Simulation summary

Formula  Space group  Case  Method  Surface energy per unit area [J/m2]
InGa2P3 (indium gallium phosphide)  No. 36  (110) face, 7.7 Å thin film  PET-MAD-S 1.6 (machine-learned potential)  0.7